formula  symmetry  system  method  result  measured
CdGe2O5  P-1  -  HSE06  theoretical smallest direct band-gap energy E_g,dir 3.77 eV  -
AlLi3F6  R-3  -  PBEsol  clamped-ion dielectric permittivity ε(∞) 2.00; minimum optical phonon frequency at q = 0 150 1/cm; highest optical phonon frequency for q → 0 including the nonanalytic term 706 1/cm; 1/ε_∞ − 1/ε_0 0.379  -
HgIBr  P4_2mc  -  r2SCAN+D4  DOS effective mass of electrons m_de 0.25 m0; closest approach in energy of the next band to the lowest conduction band in the vicinity of the CBM 1.22 eV; minimum directional electron effective mass 0.24 m0; heaviest principal electron mass 0.28 m0; CB to CB+1 separation ΔE at the CBM k-point 1.36 eV; DOS effective mass m_d* for holes 2.73 m0  -
TlLi4Se  Cmcm  -  PBE  net magnetization 0.0 μB/atom  -
Al3Cu2  P-3m1  -  r2SCAN, for the best-conducting or the mean polarisation  energy ħω_pl of the lowest plasma resonance (highest-conductivity or mean polarisation) 16.37 eV  -
ScBiK2Te4  P2/m  -  r2SCAN  mean atomic volume 35 Å3/atom  -
Mg2Ba  Fd-3m  -  anisotropic Eliashberg theory in PBEsol  T_c (aniso. Eliashberg) 4.6 K  -
half-Heusler SnPtHf  -  -  HSE06  theoretical bandgap 1.2 eV  -
GaAgS2  C222  temperature: 300  Boltzmann equation in r2SCAN  r2SCAN BTE lattice thermal conductivity at 300 K, averaged over x, y and z 0.88 W/(m·K)  GaAgS2 (chalcopyrite, I-42d): thermal conductivity 1.4 W/(m K)
WSe4  Cm  -  r2SCAN+D4  ρ 6.84 g/cm3; E_compound − E_competing phases 51 meV atom⁻¹  -
BiIn6Sr  P4/mmm  -  r2SCAN, for the best-conducting or the mean polarisation  energy ħω_pl of the lowest plasma resonance (highest-conductivity or mean polarisation) 11.48 eV  -
Cs2SeS  Imm2  -  r2SCAN+rVV10  ρ 3.53 g/cm3; crystal binding energy relative to isolated atoms 2.96 eV per atom  -